First-principles data

| compound | space group | case | method | remark | result |
|---|---|---|---|---|---|
| monoclinic AlB3N4 | Cm | uniaxial strain ε = -0.8% along [100] | PBEsol on HSE06 bands+SOC | - | μe along the stress axis at 300 K 64.87 cm2/V·s |
| tetragonal GaBP2 | P-4m2 | uniaxial strain ε = -0.8% along [100] | PBEsol on HSE06 bands+SOC | doubtful | μe along the stress axis at 300 K 1032 cm2/V·s; 300 K hole mobility μp, avg. over crystal directions 797.5 cm2/V·s; μp (∥ stress, 300 K) 1462 cm2/V·s; mean hole mobility transverse to the applied stress at 300 K 465.3 cm2/V·s |
| tetragonal Sc3InN4 | P4/mmm | uniaxial strain ε = +1.5% along [001] | PBEsol on HSE06 bands+SOC | doubtful | μe along the stress axis at 300 K 0.079 cm2/V·s; μp (∥ stress, 300 K) 15.26 cm2/V·s |